## NbV2S6 (space group P-31m)
LDA+SOC results
remark: doubtful: it includes the strain energy of another functional's geometry
energy of mixing from VS2 and NbS2 in the P-3m1 structure: 28.63 meV/atom